amorphous In-Ga-O with In:Ga = 1:2, O atom (bonded to 2 In and 2 Ga at 1.86 to 2.19 Å), defect-free, quenched sample 7 / HSE06 on r2SCAN geometries (remark: such values missed their lab check; a learned potential made the glass) / ¹⁷O quadrupole coupling constant (C_Q): -1.61 MHz
AlAs (aluminum arsenide) [F-43m, #216], primary Al recoil, bonded to 4 As, 144-atom cell at 0 K, kicked about 3° off [100], 53° from pointing at a bonded neighbour, on a line that passes 1.8 Å from the As atom 4.3 Å ahead / r2SCAN molecular dynamics / largest single-atom E_kin excluding the struck atom, following a recoil of 6.91 eV: 1.3 eV / largest single-atom E_kin excluding the struck atom, following a recoil of 8.29 eV: 1.1 eV / largest single-atom E_kin excluding the struck atom, following a recoil of 9.95 eV: 1.2 eV / largest single-atom E_kin excluding the struck atom, following a recoil of 11.9 eV: 1.5 eV / largest single-atom E_kin excluding the struck atom, following a recoil of 14.3 eV: 1.7 eV / largest single-atom E_kin excluding the struck atom, following a recoil of 17.2 eV: 3.4 eV
4H-SiC [P63mc, #186], pair made of an interstitial O atom and a Ti-for-Si substitution, 4H polytype, charge -1, spin 1/2, on the quasi-cubic site of Si, about Cs symmetry, nucleus: Ti with 1 O at 1.95 Å and 4 C at 2.03 to 2.08 Å, part of the defect and with the most spin / r2SCAN on HSE06 geometries (remark: not checked against measurements; this charge is never the stable one; sensitive to the k-mesh) / e²qQ/h of ⁴⁷Ti: 38.4 MHz
surface reaction SiCl2N(CH3)2_ads → N(CH3)2_ads + SiCl2_ads at the Si/Ti-terminated (0001) surface of Ti5Si3 / harmonic transition-state theory on rev-vdW-DF2 (remark: this method missed its lab check on barriers; the program warned about an electronic state) / base-10 logarithm of the forward reaction rate constant in s⁻¹ at 200 °C: -0.2 / base-10 logarithm of the forward reaction rate constant in s⁻¹ at 300 °C: 2.3 / base-10 logarithm of the forward reaction rate constant in s⁻¹ at 400 °C: 4.1 / log10 of the reverse rate coefficient in s⁻¹ per surface site at 300 °C, for unit coverages of the reacting species: -0.3
decomposition of Si2H6* to SiH3SiH2* + H* on Ni/Si-terminated NiSi(111) preloaded with 1.9 (EtCp)/nm², 1.54 nm² cell / optB88-vdW//rev-vdW-DF2 (remark: the same calculation in rev-vdW-DF2 missed its lab check on clean surfaces' barriers) / transition-state energy relative to the adsorbed reactant: 0.25 eV / reverse activation barrier from the separately adsorbed products: 1.50 eV
β-Si3N4(0001) (6.0 NH2/nm², 6.0 NH/nm²), intact adsorbed SiH2(NHtBu)2, coverage 0.67 per nm² / r2SCAN on r2SCAN+rVV10 geometries / ΔE_vac (adsorbate-covered minus adsorbate-free surface): 0.27 eV
an O vacancy with added Cl near the interface of orthorhombic HfO2(100) on amorphous SiO2, 0.3 Å into the orthorhombic HfO2 from interface 1 / DFT-HSE06 (remark: one site in one model; the passivant doesn't stay bonded at the defect; its depth differs with its charge) / net magnetic moment (spin only) in charge state +3: 0.00 Bohr magnetons / shortest bond length of the Cl atom, to O, charge state +3: 1.674 angstrom / IAO charge of the Cl atom, charge state +3: 0.31 e
ZrF adsorbed on Al-terminated D023-ZrAl3(110) / optB88-vdW//rev-vdW-DF2 (remark: the same calculation in rev-vdW-DF2 missed its lab check) / energy of formation from Zr(s), HF(g) and H2(g): -2.13 eV
amorphous-state ZrF4, reaction Zr(NH3)* + 4 F* → Zr vacancy + ZrF4(NH3)(g) at a top Zr atom (originally bonded to 6 F), 1.39 nm² cell / ωB97M-V//r2SCAN+rVV10 (remark: not checked against measurements; one site of one small amorphous model) / etch product desorption energy: 3.38 eV
Ge dangling bond back-bonded to three Ge atoms, plus added OH, near the HfO2/Ge(001) interface, 0.4 Å into the Ge from interface 1, the upper (001) face of Ge against HfO2 / DFT-r2SCAN (remark: one site in one model; the passivant also bonds to other atoms; this method missed its lab check) / O–H bond length in charge state 0: 1.038 angstrom / O-H stretch harmonic vibrational frequency in the 0 charge state: 2338 cm-1 / O-D stretch frequency in the harmonic approximation, charge state 0: 1702 cm-1
monoclinic HfO2 [P21/c, #14], pair made of a Si-for-Hf substitution and a Nb-for-Hf substitution, net spin 2 μB at charge -1 and 1 μB at charge -2, in a metastable form at charge -2 / DFT-HSE06 (remark: from an extrapolated curve; such values missed their lab check) / lattice relaxation energy in charge state -2, starting from the relaxed structure of charge state -1: 0.72 eV / electron–phonon coupling strength (Huang–Rhys factor) in charge state -2, from the geometry of charge state -1: 20
non-polar Pbcn phase of HfO2 with 6.25% of the cations replaced by Sc and 3.12% by W, stress-free, one quasi-random Hf29Sc2WO64 cell / r2SCAN+rVV10 / volume per cation site: 36.30 Å³
As dangling bond (backed by two Ga) with O in place of the As near the interface of Al2O3 on As-terminated GaAs(001), 0.7 Å into the GaAs from interface 1, the upper As-terminated (001) face of GaAs against Al2O3 / DFT-r2SCAN (remark: one site in one model; shallow levels aren't counted) / equilibrium defect charge state across the full band gap of GaAs: 0.00 e
α-cristobalite SiO2(101) with 4.9 single silanols per nm², O atom (in H3O2Si; bonded to H and O; accepting an H bond from O, donating an H bond to O) of the adsorbed product of the step O-SiH3* + H2O2 → O-SiH2(OOH)* + H2 (earlier: SiH3(NiPr2) binds at O-H and loses NiPr2 as HNiPr2), coverage 0.61 per nm² / HSE06 ΔSCF on r2SCAN+rVV10 geometries (remark: its lab check passed, but had no case like this; the product may have lower forms; less sure, as electrons probably drifted into a level that the hole pulls down) / O 1s core-level binding energy (CLBE, from the surface's pre-adsorption vacuum level, aligned to one measured peak): 539.60 eV / ΔBE(O 1s) vs. the substrate peak: 1.65 eV
substitutional F on the N site near the interface of Al2O3 on GaN(0001), 6.2 Å into the GaN from interface 1, the Ga face, (0001), of GaN against Al2O3 / HISS (remark: one site in one model; a metastable level in HSE06; the same calculation in HSE06 missed its lab check) / (+2/+1) charge transition level above the VBM of GaN: 3.32 eV / (+1/0) charge transition level above the VBM of GaN: 2.84 eV
rock-salt PbSe, Nb-for-Pb substitution / DFT-HSE06 (remark: a further charge may be stable; this method missed its lab check) / most positive thermodynamically stable charge state: 3 e / lowest thermodynamically stable charge state: 0.00 e